Computed values

Compound & Space group & System & Functional & Remark & Result \\
\hline
Ta2CuCo3Al3 & Amm2 & - & DFT-PBEsol & - & calculated bandgap 0.00 eV \\
HfZrMo & - & film with its surfaces parallel to the (100) planes, ≈8-Å-thick layer & vdW-DF3-opt2 & - & work function 3.68 eV \\
Ca₃ZnO & R3̄m & indium dopant on a zinc site, sublattice concentration 1/7 & DFT-HSE06 & - & substitution energy E_sub -1.11 eV \\
NbPtCu & P6̄m2 & neutral copper vacancy, 36-atom supercell, referenced to the pure elements & r2SCAN+SOC & doubtful & energy of formation 1.26 eV \\
Hf2MoRu & P4/mmm & (110) surface, 4.6 Å film & mBEEF & - & N(E) within ~0.2 eV of EF 1.043 states/eV per atom \\
NaCuZrTe3 & Pnma & - & DFT-HSE06 & - & calculated Eg (direct) 0.655 eV \\
LaRu2Ge2 & I4/mmm & (100) surface, 6.4 Å film & DFT-r2SCAN & - & mean nearest-neighbour distance 2.580 Å; vertical distance between the film's topmost and bottommost nuclei 4.346 Å; shortest interatomic distance 2.379 Å \\
Mg₂CoSn & P6₃/mmc & - & DFT-r2SCAN & - & lattice constant a 4.399 Å; lattice parameter c 8.624 Å \\
Ta₂TiNb₃W₈Cr₂ & Pm & - & DFT-r2SCAN & - & N(E) within ~0.4 eV of EF 0.731 states/eV per atom; E_mix (ref. TaNb₂W₄Cr and TaTi₂W₄Cr, both R3̄m) -1.650 meV per atom \\
tetragonal InTe & I4/mcm & V substituting for In (4-fold site), 1 in 16 & HISS & - & net magnetic moment of the simulation cell (spin only) 2 μ_B \\
WMoS2Te2 & R3m & Bi substituting for S (next to 3 Mo), 1 in 8 & rVV10 & doubtful: the moment doesn't fit the electron count, so bands are partly filled on this k-mesh & net magnetic moment of the simulation cell (spin only) 0.555 μ_B; highest spin magnetic moment among all atomic sites 0.074 μ_B \\
Au₆Cu₇(101̄1) surface & R3̄m & 8.4 Å thick film & DFT-PBEsol & - & calculated bandgap 0.00 eV \\
Ti₄AgC₃ & P6₃/mmc & copper dopant on a silver site, 16.7% Cu-doped & DFT (LDA) & - & N(E) within ~0.4 eV of EF 0.481 states/eV per atom \\
ordered Hf₀.₅Zr₀.₅S₂ & Cm & - & DFT-PBEsol & doubtful: it includes the strain energy of another functional's geometry & E_f -1.71 eV/atom \\
Ba₈Sr₆Ir(112̄0) surface & R3̄ & 11.4 Å thick film & DFT-r2SCAN & - & mean nearest-neighbour distance 3.675 Å; vertical distance between the film's topmost and bottommost nuclei 10.75 Å; shortest interatomic distance 2.945 Å \\
NbPdSi & Pnma & - & PET-OMat-S (machine-learned potential) & - & E_f -0.71 eV/atom \\